{"formula": "SnSc4N3", "sg": "P63/mmc", "xc": "r2SCAN", "net spin moment [Bohr magnetons per atom]": 0.00}
{"formula": "Pd8PbSe15O40", "sg": "P1", "case": "no spin", "xc": "HSE06+D3", "ΔEf [eV per atom]": -0.62}